First-principles data

DFT (r2SCAN) predicts that Al2BN3 [Pm] has a density of 2.97 g cm⁻³, an energy relative to the most stable decomposition products of 267 meV/atom and an atomization energy per atom of 5.90 eV/atom.
r²SCAN+rVV10 predicts that Ac2O2Se [P63/mmc] has a density of 8.16 g cm⁻³, an energy relative to the most stable decomposition products of 36 meV/atom and an atomization energy per atom of 6.59 eV/atom.
DFT (r2SCAN) predicts that a (10-1)-oriented surface of Al5Be4Ni3O16 [P1, #1] (remark: may be polar) has a surface energy σ of 2.0 J/m^2.
r²SCAN+U predicts that CoLiO4Ru [P4122, #91] has an average volume per atom of 10 Å³/atom.
r²SCAN+rVV10 gives Mn2SiTe4 [Pnma, #62] (remark: the magnetic order is undecided) a magnetic moment per atom of 0.0 μ_B/atom.
r²SCAN+rVV10 predicts that AsCu2 [P63/mmc, #194] has a formation energy of 0.0 eV/atom.
r²SCAN+U gives lithium iron fluorosulfate [P-1, #2] a formation energy of -2.0 eV/atom.
r²SCAN+rVV10 predicts that GaO6Sb3 [P21/m, #11] has a calculated energy gap of 2.5 eV.
DFT (r2SCAN) gives O6RuY2Zn [P21/c, #14] a calculated direct band gap of 1.23 eV.
DFT (r2SCAN) predicts that Cu2P4S11 [C2, #5] has a density of 2.78 g cm⁻³, an energy relative to the most stable decomposition products of 24 meV/atom and an atomization energy per atom of 3.41 eV/atom.
DFT (PBEsol) predicts that Mn11Nb4V3 [P4/mmm, #123] has a formation energy of 0.0 eV/atom.
r²SCAN+rVV10 predicts that In2Sb4SnZn [P-42c, #112] has an average volume per atom of 33 Å³/atom.